cubic Ca2ZrFeO6 (Fm-3m) (constrained to the Ba2ZrFeO6 lattice) was studied in HSE06 (remark: without LO-TO splitting), where its maximum zone-center phonon frequency (no LO-TO splitting) equals 738 cm⁻¹.
Within WC, rhombohedral InGa3TiSb5 (R3m) is found to have an electronic density of states near the Fermi level (within about 0.2 eV) of 0.406 states/eV per atom, a spin polarization near EF of 91.77 % and a maximum site-projected spin moment of 1.041 μB.
Within PBEsol, orthorhombic GeCu2O4 (Fddd) (under biaxial strain of +1% in the (110) plane) (remark: doubtful: it relaxed to a cell whose proportions differ from the given one's by over 8%; without LO-TO splitting) is found to have a maximum zone-center phonon frequency (no LO-TO splitting) of 725 cm⁻¹.
rhombohedral SrCaS2 (R-3m) was studied in WC (remark: doubtful: it includes the strain energy of another functional's geometry), where its formation enthalpy equals -2.22 eV per atom.